{"formula": "hexagonal V₃CdN₂", "sg": "#194", "xc": "HSE06", "N(E) within ~0.4 eV of E_F [states/eV per atom]": 0.413}
{"formula": "rhombohedral RbBrCl₂", "sg": "#166", "case": "+1% biaxial strain in the (0001) plane", "xc": "evGW@r2SCAN", "calculated direct band gap [eV]": 6.562}
{"formula": "trigonal PdCo₂PtIn₂", "sg": "#156", "xc": "r2SCAN+rVV10", "remark": "doubtful: the cells may differ in a second way, such as a distortion that only some of them made, so their differences needn't come from the stated change", "magnetic moment [μB per atom]": 0.60}
{"formula": "hexagonal Nb₆FeSb₂", "sg": "#189", "xc": "PBEsol", "N(E) within ~0.2 eV of E_F [states/eV per atom]": 0.724, "VRH shear modulus G [GPa]": 69.37, "Young's modulus (Voigt–Reuss–Hill average) [GPa]": 184.6, "second-order elastic constant C11 [GPa]": 286.9, "second-order elastic constant C12 [GPa]": 148.7, "second-order elastic constant C13 [GPa]": 129.9}
{"formula": "orthorhombic Y₂GaAl₄Si", "sg": "#38", "case": "+1.5% biaxial strain in the (001) plane, other dimensions held", "xc": "OFR2", "calculated band-gap energy [eV]": 0.00}
{"formula": "cadmoselite (cadmium selenide)", "case": "+1.2% uniaxial strain along [1-100]", "xc": "OFR2", "hole eff. mass (directional harmonic avg.) [m_0]": 0.228, "elastic strain energy [meV per atom]": 0.387, "axial stress under uniaxial loading (tensile positive) [GPa]": 0.489, "observed": "unstrained CdSe (P63mc): hole mass 0.6 m_e (density-of-states)"}
{"formula": "AlGaP2Te4Se4", "sg": "P1", "case": "+0.5% uniaxial strain along [100]", "xc": "PBEsol", "average volume per atom [Å^3/atom]": 28.3}
{"formula": "monoclinic SrAg₂GeS₂Se₂", "sg": "#5", "xc": "HSE06", "a [Å]": 10.53, "lattice parameter b [Å]": 6.937, "cell length c [Å]": 7.210, "D_calc [g/cc]": 5.073, "average nearest-neighbor distance ⟨d_NN⟩ [Å]": 2.442}